formula; space group; system; method; remark; result
HCOOH(a) → COOH(a) + H(a) on the Ir(111) surface with a preadsorbed fluorine density of 11.6 atoms/nm²; -; cell cross-section 1.03 nm^2; harmonic transition-state theory on optB88-vdW//rev-vdW-DF2; "the same calculation in rev-vdW-DF2 missed its lab check on clean surfaces' barriers; any barrier to entering the layer is left out"; log10 of the reaction probability per collision from the gas (300 °C, if the layer doesn't block it) 0.0
otherwise clean Si(001)-2×1; -; band of the Ge-Cl stretch of Cl bonded to Ge (one mode per cell) at the reacting site before the step Cl* + H* → HCl(g) (at the two atoms of one dimer (Ge-Cl and Ge-H)), 2.4 nm² cell; PBEsol; "not checked against measurements; rough, from few k-points"; infrared intensity (per cell, summed over both in-plane directions) 31 km/mol
ZnInGaO4 (zinc indium gallium oxide); #160; vacancy on O's site, ordered model, O site with 1 Zn and 3 In nearest neighbors, neutral defect density 1e20 cm⁻³; HSE06 (partly with r²SCAN force constants) + T-matrix and Boltzmann transport; "the same calculation in r2SCAN missed its lab check; the real, disordered material conducts heat much less well; a lower structure may have been missed; this charge state may not be the stable one"; "lattice thermal conductivity at 300 K (perpendicular to c) 19.6 W/(m K); lattice thermal conductivity at 300 K (along c) 14.0 W/(m K)"
gaseous Zn(OH)2; -; name: dihydroxozinc; PBE0-D3(BJ)//ωB97X-D3(BJ); not checked against measurements; "vertical ionization energy 10.78 eV; adiabatic ionization energy 10.57 eV; adiabatic electron affinity 0.25 eV; anion vertical detachment energy 1.42 eV"
4H-SiC(0001), with one H on each top Si atom, after adsorbing 1.0 HF per nm²; -; 0.98 nm² cell; r²SCAN+rVV10; "a rebuilt layer, which a real surface needn't reach; on the hexagonally stacked one of this polytype's two terraces"; "mean Bader charge before the modification (surface Si bonded to 1 F of the added atoms) 2.87 e; mean Bader charge after the modification (surface Si bonded to 1 F of the added atoms) 3.04 e; mean length of the intact back bonds to C before the modification (surface Si bonded to 1 F of the added atoms) 1.879 Å; mean length of the intact back bonds to C after the modification (surface Si bonded to 1 F of the added atoms) 1.863 Å"
gas-phase dissociative ionization e⁻ + VMe3 → VMe2⁺ (rearranged) + CH3 + 2 e⁻; -; -; CCSD(T)//ωB97X-D3(BJ); not checked against measurements; thermochemical threshold energy at 0 K 8.98 eV
gas-phase formation of SnCl3I and SiH2ClI from SnCl4 and SiH2I2 via ligand exchange; -; -; r²SCAN-D4//ωB97X-D3(BJ); not checked against measurements; activation enthalpy at 298 K (from separated reactants, singlet path) 89.8 kJ/mol
180-degree domain wall lying in (110) in ferroelectric Pca21 HfO2; -; a twin that exchanges a and b, by the operation (b,a,-c); PBEsol; not checked against measurements; "wall energy 520.8 mJ/m²; barrier for the whole wall to move one step (with oxygen staying in its cation tetrahedron) 110.1 mJ/m²; change in polarization across the wall (with oxygen staying in its cation tetrahedron) 108.7 μC/cm²"
WSSe/WSe2 heterobilayer with AbA CbC stacking (top layer Se-W-S from the bottom up); -; registry given bottom first, anions in caps, strained to a shared lattice constant a; rev-vdW-DF2; not checked against measurements; "valence band maximum relative to the vacuum above -5.907 eV; conduction band minimum relative to the vacuum above -4.521 eV"
4H-SiC:Sb (P63mc, [Sb] = 1.3×10²¹ cm⁻³, 2.78% of C sites); -; r2SCAN cell dimensions of the dopant-free crystal, periodic neutral dopants, h site 4-fold coordinated by Si, local point group 3m, spin-orbit effects excluded; r2SCAN; "not checked against measurements; another form is close in energy, and other methods may prefer it; the valence band edge is ill-defined"; "shift on doping of the lowest level into which the valence band edge splits -0.262 eV; spectral weight of the lowest level into which the valence band edge splits 60 %; shift on doping of the second-lowest level into which the valence band edge splits 0.638 eV; spectral weight of the second-lowest level into which the valence band edge splits 34 %"
[CoCl3(H2O)3]⁻ dissolved in water; -; distorted octahedral, quartet; B3LYP-D4/C-PCM with no outer waters; -; highest harmonic wavenumber 3795 cm-1
amorphous SiO2 with 4.1 OH/nm²; -; "band of the scissor of CH2 bonded to C and N (mixed with the antisymmetric deformation of CH3 bonded to C; 2 modes per cell) at the reacting site after the step O-H* + O-Hf(NEtMe)3* → (O)2Hf(NEtMe)2* + HNEtMe (earlier: Hf(NEtMe)4 binds at O-H and loses NEtMe as HNEtMe), supercell cross-section 1.5 nm²"; r²SCAN+rVV10; "such values missed their lab check in r2SCAN+rVV10; one small patch, and a learned potential made the glass; the product may have lower forms"; "harmonic wavenumber (intensity-weighted mean) 1469 cm-1; harmonic wavenumber with D in place of H 1060 cm-1"
gaseous AsS; -; name: arsenic monosulfide; ωB97M-V//ωB97X-D3(BJ); -; "change in the cation's energy on relaxing from the neutral's geometry -0.10 eV; change in the anion's energy on relaxing from the neutral's geometry -0.16 eV"
clean NiSi(010) surface (indexed in Pnma with b as the shortest axis); -; "surface Ni atom (bonded to 4 Si, and to 2 C of the adsorbate; 0.3 Å above the adsorbate-free surface's top heavy atom) beside intact adsorbed thiophene, coverage 0.89 × 10¹⁴ cm⁻²"; RPBE ΔSCF on r²SCAN+rVV10 geometries; "its lab check passed, but had no case like this; the thin slab distorts; the surface is metastable, as it has a lower form"; core-level Ni 2p3/2 binding-energy shift (relative to the substrate's own line) -0.48 eV
polar o-phase (Pca21) ZrO2 (001) film with 6 layers of metal ions and vacuum on both sides; -; polar axis c, with 1 × (O²⁻ added on the positive face and O²⁻ taken off on the negative face) per 27 Å² cell, faces named by its polarization as cut; r²SCAN+rVV10; "not checked against measurements; the film left that phase as it relaxed, and what it became depends on the search"; "mean bond length in cation layer 1 (counted from the polarization's positive face) 2.066 Å; mean bond length in cation layer 2 (counted from the polarization's positive face) 2.141 Å; mean bond length in cation layer 3 (counted from the polarization's positive face) 2.141 Å; mean bond length in cation layer 4 (counted from the polarization's positive face) 2.138 Å; mean bond length in cation layer 5 (counted from the polarization's positive face) 2.131 Å; mean bond length in cation layer 6 (counted from the polarization's positive face) 2.067 Å"
amorphous In-Ga-Zn-O (In:Ga:Zn = 2:2:1); -; "H atom (of a hydroxyl; nearest O at 0.980 and 1.79 Å; its O has In at 2.15 Å (which has 5 O), In at 2.22 Å (7 O)) at interstitial H (charge -1; as a hydroxyl; nearest metals Zn at 2.4 Å, In at 2.7 Å, In at 2.8 Å, Ga at 2.9 Å and In at 3.1 Å)"; HSE06 on r²SCAN geometries; "such values missed their lab check, which had only other elements; a learned potential made the glass; metals trap two of the electrons, and in HSE06 such forms are almost never as stable as charge +1"; "quadrupole coupling C_Q of ²H 0.244 MHz; field-gradient asymmetry η 0.05"